| crystal | system | functional | remark | result |
|---|---|---|---|---|
| Cl_i in a-HfO2/a-SiO2 between (001)-oriented TiN electrodes with an O excess of 1.7 nm⁻² | 2.3 Å from the electrode's outer plane at interface 1 (with the amorphous HfO2), 8.6×10¹³ per cm² | PBEsol | one site in one model; the defect moves or rebonds away from this site; includes a wider rearrangement of the stack; only its sign was checked against measurements | change in n-type Schottky barrier height, ΔSBH_n (positive with rising EWF) 0.45 eV |
| wurtzite AlN | oxygen atom occupying a nitrogen lattice site next to a scandium atom occupying an aluminum lattice site, most stable geometry for each charge state | r2SCAN | not checked against measurements | defect relaxation volume in charge state -1 at EF = E_VBM 12.4 Å3; defect relaxation volume in charge state -1 at EF = E_CBM 5.6 Å3; strain derivative of the defect formation energy, dE_f/dε, for biaxial tension in the (001) plane, q = -1, EF at the VBM -302 meV/%; dE_f/dε for uniaxial stress ∥ [100] (ε > 0 in tension, q = -1, EF = E_VBM, min. over orientations) -116 meV/%; upper limit over orientations of the formation energy vs. tensile strain slope, uniaxial stress along [100], charge -1, Fermi energy at the valence band edge -104 meV/% |
| clean Pt(111) | Xe atom (bonded to Pt of the surface) of reacted XeF2 (split into Xe (on Pt) and 2 × F (on Pt)), surface concentration Γ = 0.94 nm⁻² | r²SCAN ΔSCF on r²SCAN+rVV10 geometries | its lab check passed, but had no case like this; other products may be lower | Xe 3d5/2 core-level binding energy relative to EF (calibrated against one experimental peak) 668.70 eV |
| sapphire (Al2O3) | cobalt atom occupying an aluminum lattice site, charge -2, spin 1, about C3 symmetry, nucleus: Co with 6 O at 2.04 to 2.18 Å, part of the defect and with the most spin | HSE06 | - | spin-up minus spin-down electron count in the atom's Voronoi cell 1.885 electrons; s contribution to the site's PAW-sphere spin magnetisation 0.003 electrons; atomic p spin population ρp (PAW sphere) 0.009 electrons; d-orbital spin population in the atom's PAW sphere 1.883 electrons |